First-principles data

| compound | symmetry | case | functional | remark | result |
|---|---|---|---|---|---|
| SnAl2Au2NiHf3 | Imm2 | - | DFT (PBEsol) | - | shear modulus 67 GPa; Young's modulus 173 GPa |
| VGaO4(01-1) surface | P-1 | - | r2SCAN meta-GGA | - | surface energy 0.50 J/m² |
| Na2GeO3 | P3_1 | He_i center | r2SCAN meta-GGA | - | change of the cell's net moment with one He atom added 0.00 μB |
| Tl2Ge2O7(001) surface | C2/m | - | r2SCAN meta-GGA | may be polar | surface energy 1.99 J/m² |